Simulation summary

crystal & space group & system & method & result \\
\hline
tetragonal MnNi₆Zn & P4/mmm & - & r2SCAN, from the Fermi surface & mean plasma frequency 5.52 eV \\
triclinic Hf₃ZrO & P-1 & gap: HSE06 & r2SCAN, with independent particles & thickness for an optical density of 3 at 193 nm 58 nm; film's refractive index n at 193 nm 1.52; film's extinction coefficient k at 193 nm 1.86 \\
monoclinic Tb₃PdGe₃ & C2/m & - & r²SCAN & shear modulus 57 GPa; Young's modulus 142 GPa \\
CrB-type NbB & Cmcm & - & GGA-PBEsol & resistivity at 300 K of a square wire 8 nm wide 22.7 μΩ cm \\